[PBEsol on rescaled r2SCAN geometries] Ti (P6₃/mmc), free-standing wire, 0.87 nm across and running along [2-1-10],, 10 atoms per repeat (remark: functionals differ widely on its moments): largest atomic magnetic moment = 0.46 μB, lowest atomic magnetic moment (negative if opposed to the largest) = -0.46 μB, net sum of the atomic magnetic moments (per 10-atom cell) = 0.01 μB